Within r2SCAN meta-GGA, an Ag dopant on a Pt site (site 2 of 3) in SrPt3 (C2/m) (1-in-27 replacement) is found to have an energy of substitution of 0.13 eV. Within HISS+SOC, a (001) film of La3Ga2Ge4 (approximately 8 Å thick, indexed in the ordered unit cell, with Zn on the outermost Ga sites) is found to have a vacuum work function of 3.87 eV. Within HSE06 hybrid DFT, NaHgSe (C2/m) is found to have a calculated direct band gap of 2.269 eV and a directionally averaged hole effective mass (harmonic mean) of 0.517 m₀. A Cd dopant on an Ag site in AgAl7 (Fm-3m) (1-in-4 replacement) was studied in HSE06 hybrid DFT (remark: doubtful), where its near-Fermi-level density of states (DOS, window half-width ≈ 0.4 eV) equals 0.292 states/eV per atom. The (010) surface of Sr2YTaO6 (P21/c) (11.7 Å film) was studied in r2SCAN meta-GGA, where its electron affinity equals 1.80 eV. In4Ga2SbP5 (C2) was studied in DFT-LDA (remark: doubtful: it includes the strain energy of another functional's geometry), where its formation enthalpy equals -0.21 eV atom⁻¹. Within SOGGA, a Zn dopant on a Sn site (next to 4 Ag, 2 Cu and 8 Ni) in Ni8AgCu3Sn4 (P4/mmm) (1-in-8 replacement) is found to have a near-Fermi-level density of states (DOS, window half-width ≈ 0.4 eV) of 0.514 states/eV per atom. MnPt4Zn3 (Pmmm) was studied in PET-OMat-S (machine-learned potential), where its polycrystalline shear modulus in the Voigt-Reuss-Hill approximation equals 63.38 GPa, its Young's modulus E in the Hill approximation equals 169.0 GPa, its highest Γ-point phonon frequency of the simulation cell equals 213.5 cm⁻¹, its Poisson's ratio from the Hill-averaged bulk and shear moduli equals 0.334, its longitudinal sound velocity vl (polycrystalline) equals 4.177 km/s and its aggregate shear-wave velocity VS equals 2.088 km/s.